First-principles data

Task: estimate the DFT (r2SCAN) result for tetragonal Sc2TeO6 (P42/mnm).
Answer: density of states effective mass for electrons 3.4 m_e, effective conduction band density of states (300 K) 1.6e+20 cm^-3, energy difference between the first and second conduction bands 0.62 eV, hole effective mass mh* 2.0 m_e, density-of-states mass md* for holes 2.0 m_e and effective DOS Nv (T = 300 K) 6.8e+19 cm^-3

Task: estimate the r2SCAN+rVV10 result for K4(O2)Br3 (C2/c).
Answer: density of states effective mass for electrons 18 m_e, effective conduction band density of states (300 K) 1.9e+21 cm^-3, gap to the next-higher conduction band in the same spin channel 0.00 eV, absolute energy difference between the majority- and minority-spin conduction band edges 2.34 eV, density-of-states mass md* for holes 17 m_e and effective DOS Nv (T = 300 K) 1.7e+21 cm^-3

Q: What does r2SCAN+U give for tetragonal Ba2Fe2As4O11 (I4/mcm)?
A: The density of states effective mass for electrons is 15 m_e, the effective conduction band density of states (300 K) is 1.4e+21 cm^-3, the gap to the next-higher conduction band in the same spin channel is 0.00 eV, the hole effective mass mh* is 2.2 m_e, the density-of-states mass md* for holes is 6.5 m_e and the effective DOS Nv (T = 300 K) is 4.2e+20 cm^-3.

Q: What does r2SCAN+rVV10 give for Tl3BeCl5 (I4/mcm)?
A: The density of states effective mass for electrons is 1.1 m_e, the effective conduction band density of states (300 K) is 2.9e+19 cm^-3, the energy difference between the first and second conduction bands is 0.29 eV, the hole effective mass mh* is 1.9 m_e, the density-of-states mass md* for holes is 7.6 m_e and the effective DOS Nv (T = 300 K) is 5.3e+20 cm^-3.

Task: estimate the r2SCAN+U result for trigonal BiUTiO6 (P-31c).
Answer: density of states effective mass for electrons 2.9 m_e, effective conduction band density of states (300 K) 1.2e+20 cm^-3, gap to the next-higher conduction band in the same spin channel 0.02 eV, absolute energy difference between the majority- and minority-spin conduction band edges 0.13 eV, hole effective mass mh* 36 m_e and density-of-states mass md* for holes 19 m_e

Task: estimate the r2SCAN+rVV10 result for monoclinic CsSrMnS4 (P21/m).
Answer: density of states effective mass for electrons 1.0 m_e, effective conduction band density of states (300 K) 2.7e+19 cm^-3, gap to the next-higher conduction band in the same spin channel 0.19 eV, absolute energy difference between the majority- and minority-spin conduction band edges 0.85 eV, hole effective mass mh* 1.4 m_e and density-of-states mass md* for holes 1.8 m_e

Q: What does r2SCAN+rVV10 give for triclinic C14H20CoN8O8 (P-1)?
A: The density of states effective mass for electrons is 12 m_e, the effective conduction band density of states (300 K) is 1.1e+21 cm^-3, the gap to the next-higher conduction band in the same spin channel is 0.09 eV, the absolute energy difference between the majority- and minority-spin conduction band edges is 0.01 eV, the density-of-states mass md* for holes is 15 m_e and the effective DOS Nv (T = 300 K) is 1.5e+21 cm^-3.

Q: What does DFT (r2SCAN) give for AgCuCdSiSe4 (I-4)?
A: The density of states effective mass for electrons is 0.11 m_e, the effective conduction band density of states (300 K) is 9.6e+17 cm^-3, the energy difference between the first and second conduction bands is 1.48 eV, the hole effective mass mh* is 0.89 m_e, the density-of-states mass md* for holes is 1.6 m_e and the effective DOS Nv (T = 300 K) is 5.2e+19 cm^-3.

Task: estimate the r2SCAN+U result for orthorhombic Sr4FeOsO8 (Cmmm).
Answer: density of states effective mass for electrons 5.8 m_e, effective conduction band density of states (300 K) 3.5e+20 cm^-3, gap to the next-higher conduction band in the same spin channel 0.19 eV, hole effective mass mh* 2.2 m_e, density-of-states mass md* for holes 4.0 m_e and effective DOS Nv (T = 300 K) 2e+20 cm^-3

Q: What does r2SCAN+rVV10 give for rhombohedral K4Na3AgCl8 (R-3m)?
A: The density of states effective mass for electrons is 0.45 m_e, the effective conduction band density of states (300 K) is 7.5e+18 cm^-3, the energy difference between the first and second conduction bands is 1.84 eV, the hole effective mass mh* is 11 m_e, the density-of-states mass md* for holes is 18 m_e and the effective DOS Nv (T = 300 K) is 1.9e+21 cm^-3.

Task: estimate the r2SCAN+rVV10 result for rhombohedral Na4CeAc3S8 (R-3m).
Answer: density of states effective mass for electrons 10 m_e, effective conduction band density of states (300 K) 8.1e+20 cm^-3, gap to the next-higher conduction band in the same spin channel 0.01 eV, absolute energy difference between the majority- and minority-spin conduction band edges 0.09 eV, density-of-states mass md* for holes 18 m_e and effective DOS Nv (T = 300 K) 1.9e+21 cm^-3

Q: What does r2SCAN+U give for monoclinic AgNiF4 (P21/c)?
A: The density of states effective mass for electrons is 8.1 m_e, the effective conduction band density of states (300 K) is 5.7e+20 cm^-3, the gap to the next-higher conduction band in the same spin channel is 3.82 eV, the hole effective mass mh* is 2.4 m_e, the density-of-states mass md* for holes is 4.2 m_e and the effective DOS Nv (T = 300 K) is 2.2e+20 cm^-3.

Task: estimate the r2SCAN+rVV10 result for K2MnSe2S (P-1).
Answer: density of states effective mass for electrons 8.4 m_e, effective conduction band density of states (300 K) 6.1e+20 cm^-3, gap to the next-higher conduction band in the same spin channel 0.01 eV, hole effective mass mh* 7.7 m_e, density-of-states mass md* for holes 8.7 m_e and effective DOS Nv (T = 300 K) 6.4e+20 cm^-3

Q: What does r2SCAN+rVV10 give for triclinic C12H8Br2N4Ni (P-1)?
A: The density of states effective mass for electrons is 3.2 m_e, the effective conduction band density of states (300 K) is 1.5e+20 cm^-3, the gap to the next-higher conduction band in the same spin channel is 0.02 eV, the absolute energy difference between the majority- and minority-spin conduction band edges is 0.05 eV, the hole effective mass mh* is 1.2 m_e and the density-of-states mass md* for holes is 2.2 m_e.

Task: estimate the DFT (r2SCAN) result for monoclinic RbCeF5 (C2/c).
Answer: density of states effective mass for electrons 27 m_e, effective conduction band density of states (300 K) 3.5e+21 cm^-3, energy difference between the first and second conduction bands 0.00 eV, hole effective mass mh* 14 m_e, density-of-states mass md* for holes 19 m_e and effective DOS Nv (T = 300 K) 2.1e+21 cm^-3

Task: estimate the r2SCAN+U result for rhombohedral CrSb3(PO4)6 (R3).
Answer: density of states effective mass for electrons 0.70 m_e, effective conduction band density of states (300 K) 1.5e+19 cm^-3, gap to the next-higher conduction band in the same spin channel 0.77 eV, absolute energy difference between the majority- and minority-spin conduction band edges 0.00 eV, density-of-states mass md* for holes 15 m_e and effective DOS Nv (T = 300 K) 1.4e+21 cm^-3

Q: What does r2SCAN+rVV10 give for monoclinic KNaAgP (P21/m)?
A: The density of states effective mass for electrons is 0.42 m_e, the effective conduction band density of states (300 K) is 6.9e+18 cm^-3, the energy difference between the first and second conduction bands is 0.50 eV, the hole effective mass mh* is 0.66 m_e, the density-of-states mass md* for holes is 1.0 m_e and the effective DOS Nv (T = 300 K) is 2.5e+19 cm^-3.

Q: What does r2SCAN+rVV10 give for Np2OCl8 (Immm)?
A: The density of states effective mass for electrons is 20 m_e, the effective conduction band density of states (300 K) is 2.3e+21 cm^-3, the gap to the next-higher conduction band in the same spin channel is 0.00 eV, the hole effective mass mh* is 6.1 m_e, the density-of-states mass md* for holes is 6.6 m_e and the effective DOS Nv (T = 300 K) is 4.3e+20 cm^-3.

Task: estimate the DFT (r2SCAN) result for orthorhombic LiCdPaS4 (Imma).
Answer: density of states effective mass for electrons 9.2 m_e, effective conduction band density of states (300 K) 6.9e+20 cm^-3, energy difference between the first and second conduction bands 0.08 eV, hole effective mass mh* 1.4 m_e, density-of-states mass md* for holes 2.3 m_e and effective DOS Nv (T = 300 K) 8.9e+19 cm^-3

Task: estimate the r2SCAN+rVV10 result for OsSe2Br12 (C2/m).
Answer: density of states effective mass for electrons 7.9 m_e, effective conduction band density of states (300 K) 5.5e+20 cm^-3, gap to the next-higher conduction band in the same spin channel 0.00 eV, hole effective mass mh* 7.8 m_e, density-of-states mass md* for holes 5.5 m_e and effective DOS Nv (T = 300 K) 3.3e+20 cm^-3

Task: estimate the DFT (r2SCAN) result for monoclinic Ag5GeO4 (P21/c).
Answer: density of states effective mass for electrons 1.3 m_e, effective conduction band density of states (300 K) 3.6e+19 cm^-3, energy difference between the first and second conduction bands 0.00 eV, hole effective mass mh* 2.4 m_e, density-of-states mass md* for holes 3.0 m_e and effective DOS Nv (T = 300 K) 1.3e+20 cm^-3

Q: What does DFT (r2SCAN) give for monoclinic InGaHfF6 (C2)?
A: The density of states effective mass for electrons is 4.1 m_e, the effective conduction band density of states (300 K) is 2.1e+20 cm^-3, the energy difference between the first and second conduction bands is 0.02 eV, the hole effective mass mh* is 2.0 m_e, the density-of-states mass md* for holes is 2.1 m_e and the effective DOS Nv (T = 300 K) is 7.9e+19 cm^-3.

Q: What does r2SCAN+rVV10 give for trigonal CsLiReCl6 (P312)?
A: The density of states effective mass for electrons is 12 m_e, the effective conduction band density of states (300 K) is 9.9e+20 cm^-3, the gap to the next-higher conduction band in the same spin channel is 0.00 eV, the hole effective mass mh* is 8.5 m_e, the density-of-states mass md* for holes is 9.9 m_e and the effective DOS Nv (T = 300 K) is 7.8e+20 cm^-3.

Q: What does DFT (r2SCAN) give for monoclinic K2Er4Cu4S9 (C2/m)?
A: The density of states effective mass for electrons is 1.2 m_e, the effective conduction band density of states (300 K) is 3.4e+19 cm^-3, the energy difference between the first and second conduction bands is 0.67 eV, the hole effective mass mh* is 1.0 m_e, the density-of-states mass md* for holes is 1.2 m_e and the effective DOS Nv (T = 300 K) is 3.4e+19 cm^-3.

Task: estimate the r2SCAN+rVV10 result for monoclinic C6H6F4N4O8 (P21/c).
Answer: density of states effective mass for electrons 30 m_e, effective conduction band density of states (300 K) 4.1e+21 cm^-3, energy difference between the first and second conduction bands 0.00 eV, hole effective mass mh* 21 m_e, density-of-states mass md* for holes 23 m_e and effective DOS Nv (T = 300 K) 2.7e+21 cm^-3

Q: What does r2SCAN+rVV10 give for monoclinic In2GeSe4 (C2/m)?
A: The density of states effective mass for electrons is 0.49 m_e, the effective conduction band density of states (300 K) is 8.6e+18 cm^-3, the energy difference between the first and second conduction bands is 1.00 eV, the hole effective mass mh* is 0.33 m_e, the density-of-states mass md* for holes is 0.93 m_e and the effective DOS Nv (T = 300 K) is 2.3e+19 cm^-3.

Task: estimate the r2SCAN+rVV10 result for orthorhombic Rb2NaLiSe2 (Ibam).
Answer: density of states effective mass for electrons 0.27 m_e, effective conduction band density of states (300 K) 3.6e+18 cm^-3, energy difference between the first and second conduction bands 0.92 eV, hole effective mass mh* 1.8 m_e, density-of-states mass md* for holes 3.0 m_e and effective DOS Nv (T = 300 K) 1.3e+20 cm^-3

Q: What does DFT (r2SCAN) give for orthorhombic ordered Rb0.75Na0.25Pb (Cmcm)?
A: The density of states effective mass for electrons is 0.45 m_e, the effective conduction band density of states (300 K) is 7.6e+18 cm^-3, the energy difference between the first and second conduction bands is 0.00 eV, the hole effective mass mh* is 0.25 m_e, the density-of-states mass md* for holes is 1.5 m_e and the effective DOS Nv (T = 300 K) is 4.5e+19 cm^-3.

Task: estimate the DFT (r2SCAN) result for monoclinic SmMoO4Cl (C2/m).
Answer: density of states effective mass for electrons 1.5 m_e, effective conduction band density of states (300 K) 4.4e+19 cm^-3, energy difference between the first and second conduction bands 0.37 eV, hole effective mass mh* 1.8 m_e, density-of-states mass md* for holes 9.9 m_e and effective DOS Nv (T = 300 K) 7.8e+20 cm^-3

Task: estimate the r2SCAN+U result for monoclinic Bi2NiZrO6 (P21/c).
Answer: density of states effective mass for electrons 1.6 m_e, effective conduction band density of states (300 K) 5.3e+19 cm^-3, gap to the next-higher conduction band in the same spin channel 0.01 eV, hole effective mass mh* 1.7 m_e, density-of-states mass md* for holes 1.8 m_e and effective DOS Nv (T = 300 K) 6.1e+19 cm^-3

Task: estimate the r2SCAN+U result for hexagonal LaMnAl11O19 (P63mc).
Answer: density of states effective mass for electrons 30 m_e, effective conduction band density of states (300 K) 4e+21 cm^-3, gap to the next-higher conduction band in the same spin channel 0.00 eV, hole effective mass mh* 3.2 m_e, density-of-states mass md* for holes 6.4 m_e and effective DOS Nv (T = 300 K) 4.1e+20 cm^-3

Q: What does r2SCAN+rVV10 give for monoclinic CsLaSiS4 (P21/m)?
A: The density of states effective mass for electrons is 2.3 m_e, the effective conduction band density of states (300 K) is 8.8e+19 cm^-3, the energy difference between the first and second conduction bands is 0.26 eV, the hole effective mass mh* is 1.1 m_e, the density-of-states mass md* for holes is 4.1 m_e and the effective DOS Nv (T = 300 K) is 2e+20 cm^-3.